LDA run on Co10CuNi (Cm) finished: density of states within about 0.4 eV of the Fermi energy = 1.110 states/eV per atom, DOS spin polarization near E_F = -34.60 %, highest spin magnetic moment among all atomic sites = 1.552 μB
r2SCAN run on MnFePtCo (Imm2), [100] axis strained by -3.6%, remaining dimensions unchanged finished: density of states within about 0.4 eV of the Fermi energy = 0.913 states/eV per atom, highest spin magnetic moment among all atomic sites = 3.270 μB
LDA run on Mo2As2P (Amm2) finished: density of states within about 0.4 eV of the Fermi energy = 0.279 states/eV per atom
r2SCAN+SOC run on UAuSb2 (P4/nmm) finished: density of states within about 0.4 eV of the Fermi energy = 0.721 states/eV per atom, highest spin magnetic moment among all atomic sites = 2.343 μB, largest absolute orbital contribution to an atom's magnetic moment = 1.770 μB
HISS run on Zr8Ir5RhPd2 (Cm), keeping the Zr8Ir5RhCo2 lattice finished: density of states within about 0.4 eV of the Fermi energy = 0.506 states/eV per atom
r2SCAN run on NbMn3Ga2C2 (P3m1), spin-paired calculation finished: density of states within about 0.4 eV of the Fermi energy = 0.918 states/eV per atom
HSE06 run on Ni3Ag6InSb (Cm), -0.5% uniaxial strain along [010] finished: density of states within about 0.4 eV of the Fermi energy = 0.312 states/eV per atom
MS-B86bl run on W5Si3 (pentatungsten trisilicide) (I4/mcm) finished: density of states within about 0.4 eV of the Fermi energy = 0.560 states/eV per atom
r2SCAN run on Ta3NbFe4Co4Ga4 (P-43m), +3% biaxial strain in the (111) plane, other dimensions held finished: density of states within about 0.4 eV of the Fermi energy = 0.644 states/eV per atom, DOS spin polarization near E_F = 29.52 %, highest spin magnetic moment among all atomic sites = 0.888 μB
AM05 run on CrV2MoN4 (P3m1), ordering with P3m1 symmetry, 9% of pairs unlike finished: density of states within about 0.4 eV of the Fermi energy = 0.468 states/eV per atom
LDA run on Y7LuC3N (R3m), at 4.5 GPa finished: density of states within about 0.4 eV of the Fermi energy = 0.810 states/eV per atom
PBEsol+SOC run on RuFeCoGa (F-43m) finished: density of states within about 0.4 eV of the Fermi energy = 0.789 states/eV per atom, highest spin magnetic moment among all atomic sites = 2.740 μB, largest absolute orbital contribution to an atom's magnetic moment = 0.067 μB